Task: estimate the RPBE//r²SCAN+rVV10 result for the reaction O-Mn(EtCp)* + N2H4 → O-Mn(NHNH2)* + EtCpH (co-reactant's ligand exchange; following O-H* + Mn(EtCp)2 → O-Mn(EtCp)* + EtCpH; the grafted Mn is bonded to one O and one OH of the surface) on α-cristobalite SiO2(101) with 4.9 Q3 silanols (single Si-OH) per nm² (A = 1.63 nm² per surface cell) (remark: r2SCAN+rVV10 missed its lab check on barriers).
Answer: energy barrier measured from the adsorbed state 0.94 eV, saddle-point energy relative to the separated reactants 0.57 eV, reverse barrier from the adsorbed products 0.31 eV and energetic span δE, max(Ej − Ei) with state j after state i, desorption included 0.94 eV

Task: estimate the r²SCAN+rVV10 result for the etch step (*Ge)SiHF2 → *GeH + SiF2(g) (SiF2 leaving) on Ge(111) surface with each topmost Ge atom bonded to one H atom (simulation cell of 1.25 nm²) (remark: this method missed its lab check on barriers).
Answer: activation energy barrier 2.42 eV